Computed values

We ran r2SCAN on an O atom (bonded to 1 In, 1 Ga and 2 Zn; 2.97 Å from the defect) at an O vacancy (charge 0; the missing O was bonded to 3 In and 1 Zn; nearest metals In at 1.7 Å, Zn at 2.0 Å, In at 2.5 Å, In at 2.9 Å and In at 2.9 Å) in low-density a-InGaZnO4 model with ρ = 5.53 g·cm⁻³ (remark: not checked against measurements; a learned potential made the glass; with the core hole its sign may differ) and found that its O 1s binding energy shift in the initial-state approximation, relative to the O mean in the pristine film is 0.24 eV and its initial-state O 1s core-level binding energy shift relative to the same atom in the defect-free structure is 0.24 eV.